When LaCoH6 (space group R-3m) is calculated with r²SCAN, the mean Bader basin volume (La) is 19.5 Å³, the mean Bader basin volume (Co) is 10.8 Å³ and the mean Bader basin volume (H) is 6.2 Å³.
When VCo<sub>2</sub>Pt<sub>6</sub> (space group C2/m, No. 12) is calculated with r²SCAN, the mean Bader basin volume (V) is 9.1 Å³, the mean Bader basin volume (Co) is 10.2 Å³ and the mean Bader basin volume (Pt) is 16.4 Å³.
We ran r2SCAN+rVV10 on C<sub>10</sub>H<sub>9</sub>N<sub>3</sub> (space group P-1, No. 2) and found that its mean Bader basin volume (C) is 9.8 Å³, its mean Bader basin volume (H) is 6.1 Å³ and its mean Bader basin volume (N) is 18.6 Å³.
When Pb<sub>2</sub>YSbO<sub>6</sub> (space group Fm-3m, No. 225) is calculated with r²SCAN, the mean Bader basin volume (Pb) is 21.6 Å³, the mean Bader basin volume (Y) is 11.4 Å³, the mean Bader basin volume (Sb) is 8.4 Å³ and the mean Bader basin volume (O) is 13.6 Å³.
We ran r²SCAN on MgPd<sub>8</sub>Te<sub>2</sub> (space group C2/m, No. 12) and found that its mean Bader basin volume (Mg) is 5.5 Å³, its mean Bader basin volume (Pd) is 17.5 Å³ and its mean Bader basin volume (Te) is 20.4 Å³.
We ran r²SCAN on GdCu2Ge2 (space group I4/mmm) and found that its mean Bader basin volume (Gd) is 17.7 Å³, its mean Bader basin volume (Cu) is 14.1 Å³ and its mean Bader basin volume (Ge) is 19.3 Å³.
When SrSn<sub>3</sub>Se<sub>4</sub> (space group Pm, No. 6) is calculated with r2SCAN+rVV10, the mean Bader basin volume (Sr) is 19.3 Å³, the mean Bader basin volume (Sn) is 24.7 Å³ and the mean Bader basin volume (Se) is 32.1 Å³.
When MnSe<sub>3</sub>O<sub>9</sub> (space group Cc, No. 9) is calculated with r2SCAN+U, the mean Bader basin volume (Mn) is 10.4 Å³, the mean Bader basin volume (Se) is 11.5 Å³ and the mean Bader basin volume (O) is 17.2 Å³.
When Na<sub>2</sub>CeCdSe<sub>4</sub> (space group P2/m, No. 10) is calculated with r2SCAN+rVV10, the mean Bader basin volume (Na) is 9.5 Å³, the mean Bader basin volume (Ce) is 19.3 Å³, the mean Bader basin volume (Cd) is 18.2 Å³ and the mean Bader basin volume (Se) is 35.9 Å³.
When Zr<sub>3</sub>Pd<sub>4</sub>Bi<sub>4</sub> (space group I-42m, No. 121) is calculated with r²SCAN, the mean Bader basin volume (Zr) is 15.8 Å³, the mean Bader basin volume (Pd) is 23.6 Å³ and the mean Bader basin volume (Bi) is 31.4 Å³.
When Sr<sub>3</sub>Pd<sub>3</sub>Cu (space group C2/m, No. 12) is calculated with r²SCAN, the mean Bader basin volume (Sr) is 20.4 Å³, the mean Bader basin volume (Pd) is 31.0 Å³ and the mean Bader basin volume (Cu) is 18.8 Å³.
We ran r²SCAN on Rb2Cd3(SO4)3(OH)2·2H2O (space group Cmc21) and found that its mean Bader basin volume (Rb) is 26.6 Å³, its mean Bader basin volume (Cd) is 14.8 Å³, its mean Bader basin volume (H) is 2.0 Å³, its mean Bader basin volume (S) is 3.5 Å³ and its mean Bader basin volume (O) is 16.4 Å³.
When AgPS<sub>4</sub> (space group P-1, No. 2) is calculated with r2SCAN+rVV10, the mean Bader basin volume (Ag) is 21.5 Å³, the mean Bader basin volume (P) is 10.1 Å³ and the mean Bader basin volume (S) is 29.9 Å³.
We ran r2SCAN+rVV10 on CsCaVS<sub>4</sub> (space group P2<sub>1</sub>/m, No. 11) and found that its mean Bader basin volume (Cs) is 38.0 Å³, its mean Bader basin volume (Ca) is 13.8 Å³, its mean Bader basin volume (V) is 9.4 Å³ and its mean Bader basin volume (S) is 32.7 Å³.
We ran r2SCAN+rVV10 on ordered Cs<sub>1.5</sub>Rb<sub>0.5</sub>AuAs (space group Pm, No. 6) and found that its mean Bader basin volume (Cs) is 37.1 Å³, its mean Bader basin volume (Rb) is 29.4 Å³, its mean Bader basin volume (Au) is 32.0 Å³ and its mean Bader basin volume (As) is 36.2 Å³.
We ran r2SCAN+U+rVV10 on TlFeBr4 (space group Pnna) and found that its mean Bader basin volume (Tl) is 30.8 Å³, its mean Bader basin volume (Fe) is 12.2 Å³ and its mean Bader basin volume (Br) is 38.1 Å³.
When Co<sub>2</sub>PtS<sub>4</sub> (space group Fd-3m, No. 227) is calculated with r²SCAN, the mean Bader basin volume (Co) is 9.1 Å³, the mean Bader basin volume (Pt) is 20.8 Å³ and the mean Bader basin volume (S) is 17.1 Å³.
When SrCu<sub>9</sub>Ge<sub>4</sub> (space group I4/mcm, No. 140) is calculated with r²SCAN, the mean Bader basin volume (Sr) is 18.0 Å³, the mean Bader basin volume (Cu) is 12.7 Å³ and the mean Bader basin volume (Ge) is 17.0 Å³.
We ran r2SCAN+rVV10 on KAg<sub>2</sub>Zn<sub>2</sub>Cl<sub>7</sub> (space group R32, No. 155) and found that its mean Bader basin volume (K) is 20.8 Å³, its mean Bader basin volume (Ag) is 27.3 Å³, its mean Bader basin volume (Zn) is 12.5 Å³ and its mean Bader basin volume (Cl) is 33.4 Å³.
When CsLiZnCl4 (space group P21/m) is calculated with r2SCAN+rVV10, the mean Bader basin volume (Cs) is 37.3 Å³, the mean Bader basin volume (Li) is 3.8 Å³, the mean Bader basin volume (Zn) is 12.2 Å³ and the mean Bader basin volume (Cl) is 32.6 Å³.
We ran r2SCAN+rVV10 on RbPbBr3 (space group Pnma) and found that its mean Bader basin volume (Rb) is 28.5 Å³, its mean Bader basin volume (Pb) is 25.4 Å³ and its mean Bader basin volume (Br) is 39.8 Å³.
We ran r²SCAN on Ta<sub>6</sub>V<sub>3</sub>Fe<sub>3</sub>C<sub>2</sub> (space group Imm2, No. 44) and found that its mean Bader basin volume (Ta) is 15.1 Å³, its mean Bader basin volume (V) is 11.7 Å³, its mean Bader basin volume (Fe) is 14.8 Å³ and its mean Bader basin volume (C) is 11.1 Å³.
We ran r²SCAN on V<sub>3</sub>RuIr<sub>6</sub> (space group P2<sub>1</sub>/m, No. 11) and found that its mean Bader basin volume (V) is 8.8 Å³, its mean Bader basin volume (Ru) is 13.2 Å³ and its mean Bader basin volume (Ir) is 16.3 Å³.
We ran r²SCAN on Ca3Al11 (space group Immm) and found that its mean Bader basin volume (Ca) is 14.2 Å³ and its mean Bader basin volume (Al) is 21.9 Å³.